Within LDA on rescaled PBEsol geometries, the step along [1-10] on the (110) surface of Ta [Im-3m] (unreconstructed, one layer high, from the vicinal (9 9 -2) surface with terraces 14.8 Å wide) (remark: the same calculation in r2SCAN+rVV10 missed its lab check) is found to have a step formation energy per period of 925 meV and a step formation energy per length of 200.6 meV/Å. Within GGA-PBEsol, the step edge parallel to [010] between (100) terraces of cubic TiN [Fm-3m] (non-reconstructed (501) vicinal slab, 1 ML step height, 10.5 Å terrace width) (remark: the same calculation in r2SCAN+rVV10 missed its lab check) is found to have a step formation energy per period of 1028 meV and a step formation energy per length of 244.2 meV/Å.